{"compound": "BiAlCl6", "space_group": "R-3, No. 148", "method": "HSE06+BSE", "median optical excitation energy [eV]": 6.216}
{"compound": "Sr4Hf4O11", "space_group": "Amm2", "system": "on the lattice of Sr4Ti4O11", "method": "r2SCAN meta-GGA", "median optical excitation energy [eV]": 8.352}
{"compound": "Mg2FeH6", "space_group": "Fm-3m, No. 225", "method": "HSE06+BSE", "median optical excitation energy [eV]": 8.002}
{"compound": "TlCaF3", "space_group": "Pm-3m", "method": "HSE06+BSE", "median optical excitation energy [eV]": 6.825}